Q: What does HISS give for a (11-20)-oriented surface of SrNiTeO6 in P312, No. 149 (5.0 Å film)?
A: The VBM depth below vacuum is 9.01 eV.

Task: estimate the r2SCAN meta-GGA result for a (101)-oriented surface of CdO in I4/mcm, No. 140 (8.0 Å film).
Answer: VBM depth below vacuum 5.48 eV